First-principles data

amorphous In-Ga-Zn oxide (In:Ga:Zn = 1:3:2), O atom (of a hydroxyl; neighbours Ga at 1.91 Å (which has 4 O), Ga at 1.94 Å (5 O); H at 0.997 Å; 1.0 Å from the defect) at interstitial H (charge +1; as a hydroxyl; nearest metals Ga at 2.4 Å, Ga at 2.5 Å, Ga at 2.5 Å, Zn at 2.6 Å and In at 3.1 Å), 1 eV broadening, energy scale calibrated to ZnO's measured peak; r²SCAN with half a core hole (remark: not checked against measurements; a learned potential made the glass); peak cross-section of the O K-edge absorption (1st of 2 peaks): 0.75 Mb; peak cross-section of the O K-edge absorption (2nd of 2 peaks): 1.75 Mb
amorphous indium-zinc oxide (1:2 In:Zn), O atom (neighbours Zn at 2.00 Å (which has 4 O), Zn at 2.03 Å (5 O), In at 2.13 Å (5 O), In at 2.19 Å (5 O)), pristine, quenched model 3, 1 eV broadening, energies calibrated against the measured ZnO peak; r²SCAN with a full core hole (remark: not checked against measurements; a learned potential made the glass); peak cross-section of the O K-edge absorption (1st of 3 peaks): 1.10 Mb; peak cross-section of the O K-edge absorption (2nd of 3 peaks): 0.82 Mb; peak cross-section of the O K-edge absorption (3rd of 3 peaks): 0.42 Mb
amorphous 2:3:1 indium-gallium-zinc oxide, O atom (neighbours Ga at 1.90 Å (which has 5 O), Ga at 2.01 Å (5 O), In at 2.17 Å (6 O), Ga at 2.19 Å (5 O); 2.4 Å from the defect) at an O vacancy (charge +2; the missing O was bonded to 1 In and 2 Ga; nearest metals In at 2.1 Å, Ga at 2.3 Å, Ga at 2.5 Å, Ga at 2.6 Å and Ga at 3.5 Å), broadening of 1 eV, energy axis shifted so the ZnO peak matches experiment; r²SCAN with half a core hole (remark: not checked against measurements; a learned potential made the glass); peak cross-section of the O K-edge absorption (1st of 2 peaks): 1.40 Mb; peak cross-section of the O K-edge absorption (2nd of 2 peaks): 1.09 Mb
amorphous 10:1:1 indium-gallium-zinc oxide, O atom (of a hydroxyl; neighbours In at 2.14 Å (which has 5 O), In at 2.20 Å (6 O); H at 0.977 Å; 0.98 Å from the defect) at interstitial H (charge +1; as a hydroxyl; nearest metals In at 2.6 Å, Ga at 2.7 Å, In at 2.7 Å, In at 3.3 Å and In at 3.4 Å), broadening of 1 eV, energy axis shifted so the ZnO peak matches experiment; r²SCAN with half a core hole (remark: not checked against measurements; a learned potential made the glass; includes a lasting rearrangement of the glass); peak cross-section of the O K-edge absorption (1st of 3 peaks): 0.87 Mb; peak cross-section of the O K-edge absorption (2nd of 3 peaks): 1.38 Mb; peak cross-section of the O K-edge absorption (3rd of 3 peaks): 0.42 Mb
amorphous indium-gallium oxide (2:1 In:Ga), O atom (neighbours Ga at 2.01 Å (which has 6 O), In at 2.07 Å (6 O), In at 2.11 Å (6 O)), pristine, quenched model 3, 1 eV broadening, energies calibrated against the measured ZnO peak; LAK with a full core hole on r²SCAN geometries (remark: not checked against measurements; a learned potential made the glass); peak cross-section of the O K-edge absorption (1st of 2 peaks): 0.76 Mb; peak cross-section of the O K-edge absorption (2nd of 2 peaks): 0.89 Mb
amorphous 1:3:6 indium-gallium-zinc oxide, O atom (neighbours Ga at 1.83 Å (which has 4 O), Ga at 1.85 Å (4 O), Zn at 2.36 Å (5 O)), pristine, quenched model 5, 1 eV broadening, energies calibrated against the measured ZnO peak; r²SCAN with a full core hole (remark: not checked against measurements; a learned potential made the glass); peak cross-section of the O K-edge absorption (1st of 3 peaks): 1.22 Mb; peak cross-section of the O K-edge absorption (2nd of 3 peaks): 0.51 Mb; peak cross-section of the O K-edge absorption (3rd of 3 peaks): 0.39 Mb
amorphous Ga-Zn oxide (Ga:Zn = 2:1), O atom (neighbours Ga at 1.89 Å (which has 4 O), Zn at 1.91 Å (3 O), Ga at 2.03 Å (3 O); 2.69 Å from the defect) at an O vacancy (charge 0; the missing O was bonded to 2 Ga and 1 Zn; nearest metals Ga at 1.5 Å, Ga at 1.7 Å, Zn at 2.6 Å, Zn at 3.2 Å and Ga at 3.6 Å), 1 eV broadening, energy scale calibrated to ZnO's measured peak; LAK with a full core hole on r²SCAN geometries (remark: not checked against measurements; a learned potential made the glass); peak cross-section of the O K-edge absorption (1st of 2 peaks): 1.49 Mb; peak cross-section of the O K-edge absorption (2nd of 2 peaks): 0.79 Mb
amorphous 3:2:1 indium-gallium-zinc oxide, O atom (neighbours In at 2.03 Å (which has 7 O), In at 2.07 Å (6 O), In at 2.07 Å (6 O)), pristine, quenched model 4, 1 eV broadening, energies calibrated against the measured ZnO peak; r²SCAN with a full core hole (remark: not checked against measurements; a learned potential made the glass); peak cross-section of the O K-edge absorption (1st of 3 peaks): 0.99 Mb; peak cross-section of the O K-edge absorption (2nd of 3 peaks): 0.92 Mb; peak cross-section of the O K-edge absorption (3rd of 3 peaks): 0.37 Mb
amorphous indium-zinc oxide (1:5 In:Zn), O atom (neighbours Zn at 1.92 Å (which has 4 O), Zn at 1.98 Å (4 O), In at 2.18 Å (6 O), In at 2.20 Å (6 O)), pristine, quenched model 1, 1 eV broadening, energies calibrated against the measured ZnO peak; LAK with a full core hole on r²SCAN geometries (remark: not checked against measurements; a learned potential made the glass); peak cross-section of the O K-edge absorption (1st of 2 peaks): 0.78 Mb; peak cross-section of the O K-edge absorption (2nd of 2 peaks): 0.83 Mb
amorphous In-Ga-Zn oxide (In:Ga:Zn = 1:2:1), O atom (neighbours Ga at 1.85 Å (which has 4 O), Ga at 1.86 Å (4 O), Zn at 2.03 Å (4 O); 3.43 Å from the defect) at an O vacancy (charge 0; the missing O was bonded to 1 In, 1 Ga and 1 Zn; nearest metals In at 1.3 Å, Ga at 1.7 Å, Zn at 3.2 Å, In at 3.4 Å and Zn at 3.5 Å), 1 eV broadening, energy scale calibrated to ZnO's measured peak; LAK with a full core hole on r²SCAN geometries (remark: not checked against measurements; a learned potential made the glass; includes a lasting rearrangement of the glass); peak cross-section of the O K-edge absorption (1st of 2 peaks): 1.28 Mb; peak cross-section of the O K-edge absorption (2nd of 2 peaks): 0.86 Mb
amorphous In-Ga oxide (In:Ga = 1:5), O atom (neighbours Ga at 1.85 Å (which has 4 O), Ga at 1.89 Å (4 O), In at 2.13 Å (5 O); 2.38 Å from the defect) at an O vacancy (charge +2; the missing O was bonded to 1 In and 2 Ga; nearest metals Ga at 1.9 Å, In at 2.2 Å, Ga at 2.3 Å, Ga at 3.2 Å and Ga at 3.3 Å), 1 eV broadening, energy scale calibrated to ZnO's measured peak; r²SCAN with a full core hole (remark: not checked against measurements; a learned potential made the glass); peak cross-section of the O K-edge absorption (1st of 3 peaks): 1.16 Mb; peak cross-section of the O K-edge absorption (2nd of 3 peaks): 0.84 Mb; peak cross-section of the O K-edge absorption (3rd of 3 peaks): 0.82 Mb
amorphous gallium-zinc oxide (1:1 Ga:Zn), O atom (of a hydroxyl; neighbours Ga at 1.88 Å (which has 4 O), Zn at 2.00 Å (5 O); H at 0.966 Å; 0.97 Å from the defect) at interstitial H (charge +1; as a hydroxyl; nearest metals Ga at 2.4 Å, Zn at 2.4 Å, Ga at 3.0 Å, Zn at 3.1 Å and Zn at 3.5 Å), broadening of 1 eV, energy axis shifted so the ZnO peak matches experiment; LAK with a full core hole on r²SCAN geometries (remark: not checked against measurements; a learned potential made the glass); peak cross-section of the O K-edge absorption (the only peak): 1.47 Mb